Calculated properties

orthorhombic YbBr2 (space group No. 58), (010) surface plane, 10.1 Å thick | DFT-HSE06 (remark: 4f levels left out) | electron affinity χ: 2.62 eV
cubic Ag3AsO4 (space group No. 218), substitutional Hg impurity at the Ag site (Hg_Ag), 1 out of 12 | DFT-HSE06 | density of states N(E) averaged over approximately EF ± 0.4 eV: 0.062 states/eV per atom